DFT results

HSE06 run on cation-codoped polar orthorhombic HfO2 containing Mg (3.12% of cation sites) and W (3.12% of cation sites), no applied stress, one SQS realization with cell contents Hf30MgWO64 (remark: not checked against measurements) finished: tr(ε_∞)/3 = 4.44